Calculated properties

With r2SCAN+rVV10, we obtain for AgSb2Te4 in R-3m a K0 of 37 GPa. With DFT (r2SCAN), we obtain for a Fe2Pt3Al(102) slab in P4/mmm a specific surface energy of 1.87 J/m2. Calculations on FeCo6Ga5 in Cmmm with DFT (r2SCAN) yield a mass density of 9.01 g/cm^3, a decomposition energy ΔEd (compound minus competing phases) of 20 meV atom⁻¹, a cohesive energy (E_coh) of 4.12 eV per atom and a DOS at EF of 0.31 per eV per atom. With DFT (r2SCAN), we obtain for Nb2W3Mo2 in I4/mmm a K0 of 262 GPa. Calculations on Pt2PdSi in Pnma with DFT (r2SCAN) yield an E_form of -0.57 eV per atom. Calculations on a GaTi3N2(10-12) slab in P63/mmc with DFT-PBEsol yield a work function φ of 3.47 eV. Calculations on HfZr5Si4 in P4/m with DFT (r2SCAN) yield an E_form of -0.92 eV per atom. Calculations on a cubic dinitrogen tetraoxide(301) slab in Im-3 with r2SCAN+rVV10 yield a specific surface energy of 0.16 J/m2. Calculations on Cs2PtC2H2 in C2/m with DFT (r2SCAN) yield a magnetization M of 0.00 μB per atom. With DFT (r2SCAN), we obtain for TiRe3 in Immm a K0 of 315 GPa. With hybrid DFT (HSE06), we obtain for strontium tellurite in P21/m a Nv*K* (electrons, HSE06) of 2.7, a HSE06 conduction-band effective mass in the light-mass direction of 1.16 m_0, a largest principal electron effective mass (HSE06) of 7.77 m_0, a HSE06 minimum direct CB1–CB2 splitting near the CBM of 1.56 eV, an assured Fermi surface complexity factor for electrons from HSE06 of 2.5 and an assured electron density-of-states effective mass (HSE06) of 2.68 m_0. With DFT (r2SCAN), we obtain for ZnGeTeO6 in P312 a shear modulus of 67 GPa and a Young modulus of 175 GPa. With DFT (r2SCAN), we obtain for a Lu7Bi8HfO32(101) slab in I4 a specific surface energy of 1.17 J/m2. Calculations on La3Cu2In3 in Cmcm with r2SCAN+rVV10 yield a theoretical bandgap energy of 0.00 eV. With DFT (r2SCAN), we obtain for Ba24Nb15O60(SO4) in R3m an E_form of -3.10 eV per atom. With DFT (r2SCAN), we obtain for CrTa11N12 in R32 (NM calculation) a mass density of 14.47 g/cm^3, a cohesive energy (E_coh) of 7.43 eV per atom and a DOS at EF of 0.126 per eV per atom. With hybrid DFT (HSE06), we obtain for BaZn(BO3)F in P-6 a theoretical Eg^dir of 6.10 eV. With DFT (r2SCAN), we obtain for calcium scandium oxide in Pnma an elongation of the crystal's equilibrium form of 1.06, an ECS flatness of 1.095, a percentage of total facet area from the dominant form in the equilibrium morphology of 35 %, a Wulff-averaged surface energy of 1.39 J/m2, an E_f of a 5 nm nanoparticle of -3.561 eV per atom and a sphericity of the Wulff shape of 0.93. With DFT (r2SCAN), we obtain for the (201) surface of ZrTaC in C2/m a work function φ of 3.83 eV. Calculations on FeGa7Mo8O32 in Fmm2 with r2SCAN+U yield an E_form of -2.01 eV per atom. With G0W0 from HSE06, we obtain for dibismuth tritelluride in R-3m (start: HSE06) a minimum direct energy gap Eg from HSE06-based G₀W₀ of 0.69 eV and an Eg^dir − Eg (HSE06+G0W0) of 0.00 eV. Measurements on it find a smallest direct gap of 0.18 eV. With r2SCAN+rVV10, we obtain for CrIn31P32 in Cmm2 an atomic volume of 25.3 A^3/atom. With r2SCAN+rVV10, we obtain for a EuPd3B(111) slab in Pm-3m a work function φ of 3.95 eV. With r2SCAN+rVV10, we obtain for Ag2GaBS4 in I-4 a mass density of 4.76 g/cm^3, a decomposition energy ΔEd (compound minus competing phases) of 10 meV atom⁻¹ and a cohesive energy (E_coh) of 3.98 eV per atom.